Calculated properties

formula; symmetry; functional; remark; result
TiSn3S6Se2; No. 12; GGA-PBEsol; -; "G_Hill 23.77 GPa; Hill-averaged Young's modulus 59.30 GPa; polycrystalline Poisson's ratio ν (Hill average) 0.247; longitudinal wave velocity of the polycrystalline aggregate 3.950 km/s; transverse sound velocity vt of the polycrystalline aggregate 2.289 km/s"
Cu3NbS2Te2; Cmm2; PET-OMAD-S (machine-learned potential); -; "G_Hill 23.92 GPa; Hill-averaged Young's modulus 59.79 GPa; polycrystalline Poisson's ratio ν (Hill average) 0.250; longitudinal wave velocity of the polycrystalline aggregate 3.593 km/s; transverse sound velocity vt of the polycrystalline aggregate 2.075 km/s; Debye temperature (elastic) 242.9 K"
Mg3Hf2ZrIr3Al3; Imm2; GGA-PBEsol; -; "G_Hill 66.34 GPa; Hill-averaged Young's modulus 173.9 GPa; maximum zone-centre vibrational frequency of the computational cell 366.4 cm^-1; mixing enthalpy with respect to F-43m MgZrIrAl and F-43m MgHfIrAl -0.174 meV/atom; polycrystalline Poisson's ratio ν (Hill average) 0.311; longitudinal wave velocity of the polycrystalline aggregate 4.901 km/s"
CaRuCoAs2; No. 119; MACE-MPA-0 (machine-learned potential); doubtful: it relaxed to a cell whose proportions differ from the given one's by over 8%; "G_Hill 29.04 GPa; Hill-averaged Young's modulus 75.93 GPa; C11 160.8 GPa; C12 57.42 GPa; C13 46.51 GPa; C33 57.58 GPa"
ScHfAu2; No. 225; PET-OMat-S (machine-learned potential); -; "G_Hill 31.41 GPa; Hill-averaged Young's modulus 86.84 GPa; C11 172.8 GPa; C12 85.74 GPa; C13 110.3 GPa; C33 148.5 GPa"
V2MoFe; No. 225; SevenNet-0 (machine-learned potential); -; "G_Hill 16.78 GPa; Hill-averaged Young's modulus 48.87 GPa; C11 251.2 GPa; C12 151.0 GPa; C44 6.33 GPa; polycrystalline Poisson's ratio ν (Hill average) 0.456"
BaH4O2BrCl; No. 8; MACE-MPA-0 (machine-learned potential); -; "G_Hill 4.91 GPa; Hill-averaged Young's modulus 13.44 GPa; polycrystalline Poisson's ratio ν (Hill average) 0.368; longitudinal wave velocity of the polycrystalline aggregate 3.174 km/s; transverse sound velocity vt of the polycrystalline aggregate 1.451 km/s; Debye temperature (elastic) 171.6 K"
Pd2AgS3; No. 164; MACE-MPA-0 (machine-learned potential); -; "G_Hill 7.44 GPa; Hill-averaged Young's modulus 21.33 GPa; C11 86.12 GPa; C12 42.51 GPa; C13 41.05 GPa; C33 70.12 GPa"